Ti6Pb2O in P-3m1, (10-10) surface, 20.6 Å film
functional: HSE06
electron work function: 4.1 eV

BiIrSc in F-43m, cubic, (1 1 0) facet, 9.0 Å thin film
functional: LDA
electron work function: 4.0 eV

Ca5LaN4 in C2/m, (100) surface, 22.7 Å film
functional: r²SCAN+SOC
electron work function: 3.1 eV

CaNi3Sb2 in C2/m, (100) surface, 7.1 Å film
functional: TASK
electron work function: 3.7 eV